β-Si3N4(0001) (NH2: 6.0/nm², NH: 6.0/nm²), reaction N-H* + SnMe4 → N-SnMe3* + CH4 (first ligand exchange), 1.50 nm² cell / transition-state theory on r²SCAN+rVV10 (remark: this method missed its lab check on barriers) / base-10 logarithm of the forward reaction rate constant (s⁻¹) from the adsorbed complex at 100 °C: -11.9 / base-10 logarithm of the forward reaction rate constant (s⁻¹) from the adsorbed complex at 200 °C: -7.0 / base-10 logarithm of the forward reaction rate constant (s⁻¹) from the adsorbed complex at 300 °C: -3.8 / base-10 logarithm of the forward reaction rate constant (s⁻¹) from the adsorbed complex at 400 °C: -1.6
GaN (gallium(III) nitride), gallium-site cadmium neighboring nitrogen-site arsenic, in its lowest form at each charge / HSE06 (remark: a charge isn't stable at this strain; not checked against measurements) / E_form(ε_biax = -2%) − E_form(ε_biax = 0), (001) plane, q = +1, EF = EV: 1331 meV
MoSi2 (space group I4/mmm), cleavage through a sheet of B on Si sites in the (001) plane, C11b structure, 2.44 B per nm² or 1 per 4 primitive cells of the plane, neutral cell, cut between atomic planes 1.33 Å apart, with Si outermost on both sides / r²SCAN+rVV10 on r²SCAN geometries (remark: not checked against measurements) / change in rigid work of separation per B atom relative to the pure crystal: -0.01 eV / rigid-block cohesive strength estimated at the separation of maximum traction in r2SCAN: 36.5 GPa / peak traction change Δσ_max/σ_max,0 relative to the pure crystal (estimated at the r²SCAN peak opening): 0.4 %
germanium (100)-(2×1) surface passivated with one SH and one H per dimer, SH groups in a line on one side of the dimer row, reaction S-H* + TiCl4 → S-TiCl3* + HCl (first ligand exchange), 1.28 nm² cell / rev-vdW-DF2//r²SCAN+rVV10 (remark: not checked against measurements) / adsorption energy of the reactant before it reacts (negative values mean binding): -0.38 eV / reaction energy ΔE, separated reactants → separated products: 0.27 eV / energy of reaction from isolated reactants to isolated products, at the best site identified: 0.15 eV / ΔE_rxn from the separated reactants to the adsorbed products, prior to desorption: 0.29 eV / energy required to desorb the gaseous product: -0.03 eV
the aqueous cleavage of the Si-N bond of Si(OH)2-NH in the ring Si(OH)2NH(SiH2NH) (a cluster model of silicon nitride) by HF, 3 further explicit waters, etchant at 1 mol/L, direct path with no adduct / LC-ωPBE-D3(BJ)/SMD//B3LYP-D4 (remark: this method missed its lab check; ωB97M-V's Si-N barriers are far below those from measured etch rates) / ΔG‡(25 °C, largest rise from reactants or any earlier minimum): 24.9 kJ mol⁻¹ / per-bond log10 TST rate (rate in s⁻¹) for 1 M etchant at T = 25 °C: 8.4
tetragonal Ru2Al3 (space group I4/mmm, tetragonal), argon hopping between interstitial positions / PBEsol on rescaled r²SCAN geometries (remark: not checked against measurements; the small cell strains the interstitial, raising its energy; the small cell strains the saddle, raising its energy; a lower path may have been missed) / energy barrier to diffusion parallel to the (001) plane uncorrected for zero-point vibrations: 0.55 eV / diffusion barrier in the (001) plane with r2SCAN zero-point correction: 0.55 eV
hexagonal TaN (tantalum mononitride) (space group P-62m, hexagonal), iridium diffusing by the vacancy mechanism, on Ta's site, paired with a vacancy of Ta, rich limits set by the pure elements or spontaneous vacancies, ignoring other compounds / r2SCAN (remark: this method missed its lab check; may not be converged with the cell's size; diffusion in real samples may be far faster) / Ta-rich activation energy for diffusion via equilibrium vacancies: 6.22 eV / N-rich activation energy for diffusion via equilibrium vacancies: 3.52 eV
Ru(0001), with a quarter layer of O in hcp hollows (2×2), C atom (bonded to 3 H and C; one of 8 alike) of intact adsorbed Hf(NEt2)4, coverage 0.57 per nm² / r²SCAN ΔSCF on r²SCAN+rVV10 geometries (remark: not checked against measurements) / initial-state part of the C 1s shift (relative to C bonded to 3 H and C in gaseous Hf(NEt2)4, after adding the adsorbate-free surface's work function): 1.19 eV
a bilayer of HfSSe (S-Hf-Se from the bottom) on ZrS2 midway between AbC AbC and AbC BcA stacking, sites lettered from the bottom, anions in capitals, strained to a common lattice / optB86b-vdW (remark: not checked against measurements) / electrostatic potential difference (vacuum above minus vacuum below): 22.5 mV
Ag (space group Fm-3m), Sn on Ag's site at the coherent twin boundary on (111) / r²SCAN (VASP) (remark: this method missed its lab check) / Δγ per 1% of sites (dilute random solution estimate): -0.9 mJ/m²
the aqueous reaction SiF3(SiH(SiH3)2) + H2O → SiF3(OH) + SiH2(SiH3)2, undissociated molecules at 1 mol/L in pure water, no explicit solvent / ωB97M-V/C-PCM//B3LYP-D4 (remark: checked against only a few measurements) / Gibbs free energy of reaction at 25 °C: -116.3 kJ mol⁻¹
gaseous TiCl3(dmp), name: trichloro(3-dimethylaminopropyl)titanium / ωB97X-D3(BJ) / zero-point energy correction: 4.758 eV
α-PbO2-type TiO2 with 4 Sb for Ti and 1 Ti vacancy in 12 formula units, lowest arrangement found, stress-free, space group P1 / r²SCAN+rVV10 (remark: not checked against measurements; the α-PbO2-type cell's phonons weren't tested) / average Ti bond length: 1.926 angstrom / effective number of neighbours coordinating titanium: 5.1 / average Sb bond length: 1.980 angstrom / effective number of neighbours coordinating antimony: 5.9
O vacancy with 2 of its neighboring O swapped for 2 N, near the a-La2O3/a-SiO2 interface, 0.5 Å into the amorphous La2O3 from interface 1 / HSE06 (remark: one site in one model) / net spin polarization N↑ − N↓ in charge state -1: 1 Bohr magnetons / highest Hirshfeld atomic spin density, on Si, q = -1: 0.40 Bohr magnetons
H2 adsorbed on Mo(321) precovered with 2.7 CH2CHCH2 per nm², 1.11 nm² cell / optB88-vdW//rev-vdW-DF2 (remark: the same calculation in rev-vdW-DF2 missed its lab check on clean surfaces) / surface binding energy of the adsorbate, Eb (negative if bound): -0.26 eV
Rh interstitial in a-SiBCN with 8% H, charge +1, mean over cells / PBEsol on r²SCAN geometries (remark: not checked against measurements; the glass is a bond-switching model; the guest binds to a flaw of the glass in some cells; charge or spin leaves the guest in some cells; an electronic state is unsure; a saddle is unconfirmed) / overall barrier to travel 10 Å from the most stable position: 3.29 eV
reaction dmap* → CH3N(CH2)CH2CH(CH3)O* + H* on Al/Cu-terminated θ-CuAl2(101), dmap: 1-dimethylamino-2-propoxide / rev-vdW-DF2 (remark: not checked against measurements; the surface itself rearranges) / reaction energy relative to isolated adsorbed species, without coadsorbate interactions: 0.52 eV
single Re atom on free-standing monolayer 1H-WS2 with one S of the top layer substituted by O / r²SCAN+rVV10 (remark: not checked against measurements; assumes that the spin changes freely; a lower state that displaces an atom of the sheet isn't counted) / out-of-plane migration barrier through the layer, starting at the deepest site: 3.50 eV
uncovered (100) face of copper, C atom (in C5H5Mg; bonded to H, 2 C and Mg; one of 5 alike) of reacted MgCp2 (split into C5H5Mg (on Cu) and C5H5 (on Cu)), coverage 0.99 per nm² / r²SCAN ΔSCF on r²SCAN+rVV10 geometries (remark: not checked against measurements; other products may be lower; a charge-transfer final state, so the main line may lie higher) / core-level C 1s binding-energy shift (relative to C bonded to H, 2 C and Mg in gaseous MgCp2, after adding the adsorbate-free surface's work function): -0.90 eV / final-state (screening) part of the C 1s shift (relative to C bonded to H, 2 C and Mg in gaseous MgCp2, after adding the adsorbate-free surface's work function): -1.59 eV
the reaction Al(Me-amd)(C2H5)* → Al(C2H5)* + Me-amd* on Al/Cu-terminated η2-CuAl(001) (axes b < c < a), Me-amd: N,N'-dimethylacetamidinate / harmonic transition-state theory on optB88-vdW//rev-vdW-DF2 (remark: the same calculation in rev-vdW-DF2 missed its lab check on barriers) / base-10 logarithm of the forward reaction rate constant in s⁻¹ at 200 °C: 2.3 / base-10 logarithm of the forward reaction rate constant in s⁻¹ at 300 °C: 4.4 / base-10 logarithm of the forward reaction rate constant in s⁻¹ at 400 °C: 5.8 / log10 of the reverse rate constant in s⁻¹ at 300 °C, per site at unit coverages: 7.1
amorphous gallium zinc oxide with an atomic Ga:Zn ratio of 2:1, Ga atom (with a share of the trapped electrons; neighbours O at 1.89, 1.90 and 1.99 Å; nearest metal Zn at 2.43 Å; 3.12 Å from the defect) at interstitial H (charge -1; as a hydroxyl; nearest metals Ga at 2.4 Å, Zn at 2.7 Å, Ga at 2.8 Å, Ga at 3.0 Å and Ga at 3.0 Å) / r²SCAN ΔSCF (remark: not checked against measurements; a learned potential made the glass; metals trap two of the electrons; without the cell's charged background, about 0.2 eV higher per unit of positive charge) / ΔEB(Ga 2p) with respect to the pristine-film Ga average: -0.69 eV
CH* → C* + H* on O-precovered Ir(111) (9.7 O atoms/nm²), 1.03 nm² cell / r²SCAN+rVV10//rev-vdW-DF2 (remark: the same calculation in rev-vdW-DF2 missed its lab check on clean surfaces' barriers; the barrier may be too high, as the path starts above the reactants' lowest state; the layer rearranges into a higher form than its reference, and a lower one may exist; the search may have missed a lower arrangement of the layer) / transition-state energy relative to that on the clean surface, both referenced to the gas phase: 1.63 eV
an extra K atom in amorphous HfO2, charge +1, mean over cells / DD-PBE0 on r²SCAN geometries (remark: not checked against measurements; a learned potential made the glass; a lower path may be missing; may be too low, as a lower state was found) / overall barrier to travel 10 Å from the most stable position: 4.45 eV
antipolar orthorhombic (Pbca) HfO2 with Gd on 6.25% of the cation sites and compensating vacancies on 1.56% of the O sites, clamped to the polar phase's (111) plane at -3% biaxial strain, in its own lowest orientation, one quasi-random Hf30Gd2O63 cell / r²SCAN+rVV10 / average QTAIM atomic charge of Gd: 2.20 e / average QTAIM atomic charge of Hf: 2.72 e / average QTAIM atomic charge of O: -1.36 e
hydroxylated m-ZrO2(-111) surface at a bridging OH coverage of 4.5 nm⁻², band of the Zr-O stretch of O bonded to Hf and Zr (mixed with the antisymmetric Zr-O stretch of O bonded to Hf and three Zr; one mode per cell) at the reacting site before the step O-HfCl3* + H2O → O-HfCl2(OH)* + HCl (earlier: HfCl4 binds at O-H and loses Cl as HCl), 1.3 nm² cell / PBEsol (remark: such values missed their lab check in r2SCAN+rVV10; less sure, as it couples to atoms that were held) / harmonic normal-mode frequency: 577 cm-1
Si32C16O48H32 model of organosilicate glass (SiCOH) in which one bridge in four is CH2, reaction Si-C + H2S → Si-SH + H-C of one molecule with one Si-C bond, at one 1.87 Å bond picked for a low transition state, with the attacked Si bonded to 2 O and 2 C, and the leaving C to 2 H and 2 Si at angles of 109°, 110° and 111° to the bond, at the transition state / r²SCAN+rVV10 (remark: the glass is a bond-switching model) / wavenumber of the imaginary mode with the remaining glass immobilised: 312 cm-1 / separation between the Si under attack and the departing C: 2.28 angstrom / Si(attacked)–S(molecule) distance: 2.59 angstrom / r(S_mol···H_transferred): 1.98 angstrom / distance of the transferred hydrogen atom from the leaving carbon atom: 1.20 angstrom
GaAs (gallium(III) arsenide), tantalum at an interstitial site, charge +2, spin 3/2, about Td symmetry, nucleus: Ta with 4 Ga at 2.67 to 2.68 Å and 6 As at 2.84 Å, part of the defect and with the most spin / DD-PBE0 on HSE06 geometries / atomic spin population (Voronoi partitioning): 1.701 electrons
(110) face of tungsten with 0.5 monolayer of atomic oxygen in a (2×1) superstructure on threefold-coordinated hollow sites, reaction WF6 → WF5* + F* (dissociative adsorption), 1.13 nm² cell / r²SCAN+rVV10 (remark: not checked against measurements) / adsorption energy of the reactant before it reacts (negative values mean binding): -0.76 eV / product energy referenced to the separated reactants, at the energetically preferred site found: -1.29 eV
4H-silicon carbide, rhodium at an interstitial site, 4H polytype, charge +2, spin 1/2, about Cs symmetry, nucleus: Rh with 6 C at 2.16 to 2.32 Å and 5 Si at 2.16 to 2.63 Å, part of the defect and with the most spin / DD-PBE0 on HSE06 geometries (remark: transition-metal guests' couplings missed their lab check; the orbital term is left out, and may be large) / isotropic ¹⁰³Rh hyperfine coupling a: 34.9 MHz / anisotropic ¹⁰³Rh hyperfine constant b (A∥ = a + 2b): -17.8 MHz
near-interface Ga dangling bond with three N back-bonds at SiO2 on both polar faces of Al0.25Ga0.75N, 0.6 Å into the Al0.25Ga0.75N from interface 1, the metal face, (0001), of Al0.25Ga0.75N against SiO2, total charge 0, reaction: among the atoms of Ga-H + H2O, a step that breaks Ga-H, Ga-O and O-H and forms Al-O, Ga-O and H-H / HISS (remark: one path at one site in one model; may include a change elsewhere in the stack; not checked against measurements) / energy difference between final and initial states, E_f − Ei: 1.14 eV
Al(CH3)3(ads) on Rh(111) with an initial acetylacetonate coverage of 1.3 per nm², 1.57 nm² cell, acac: acetylacetonate / optB88-vdW//rev-vdW-DF2 (remark: the same calculation in rev-vdW-DF2 missed its lab check on clean surfaces; the clean surface's cell may differ in width) / change in E_ads with respect to the pristine surface (positive = less strongly bound): 0.02 eV
aqueous cleavage of the Si-H bond of SiH(CH3)2-H (a cluster model of hydrogen-rich SiC or SiCO) by water, 3 further explicit waters, in pure water, direct path with no adduct / ωB97M-V/C-PCM//B3LYP-D4 (remark: this method missed its lab check) / Gibbs free energy of the reactant complex relative to the separated reactants at 25 °C: 28.6 kJ mol⁻¹ / activation free energy ΔG‡ for Si–H scission with Si–O bond formation and 4 H transfers at 25 °C (referenced to infinitely separated reactants): 157.6 kJ mol⁻¹ / free energy of the product complex with respect to the isolated reactants at 25 °C: -57.9 kJ mol⁻¹